Calculated properties

gaseous CuH(hfac), name: (hexafluoroacetylacetonato)hydridocopper; binary-encounter-Bethe (BEB) theory on G0W0 levels//ωB97X-D3(BJ) (remark: not checked against measurements); total electron ionization cross section at 100 eV: 21.1 Å²; total electron ionization cross section at 200 eV: 19.4 Å²; total electron ionization cross section at 500 eV: 13.0 Å²; total electron ionization cross section at 1000 eV: 8.34 Å²
gaseous BMeBr2, name: dibromo(methyl)borane; binary-encounter-Bethe (BEB) theory on G0W0 levels//ωB97X-D3(BJ) (remark: not checked against measurements); total electron ionization cross section at 100 eV: 12.6 Å²; total electron ionization cross section at 200 eV: 9.50 Å²; total electron ionization cross section at 500 eV: 5.36 Å²; total electron ionization cross section at 1000 eV: 3.20 Å²